Calculated properties

formula  symmetry  method  bulk modulus [GPa]
chalcopyrite TlCuS2  -  r²SCAN  64
Ba5Nb3O13  P6_3/m, hexagonal  r²SCAN  58
SrMnCl4  I41/a  r2SCAN+U+rVV10  37
HfZrO4  P21/c  r²SCAN  220